Compound	Space group	Theory	Remark	Harmonic average of the effective mass of holes over crystal directions [m_0]
ZrTi3N4O2	Amm2	AM05	doubtful	0.502
CsRb<sub>2</sub>Au<sub>3</sub>Bi<sub>2</sub> intermetallic	R-3m, #166	r²SCAN	-	0.395
Br<sub>2</sub>Li<sub>4</sub>NNa	R-3m, #166	TASK	-	1.383
Rb2ScGaBr6	R-3	r²SCAN	doubtful	0.834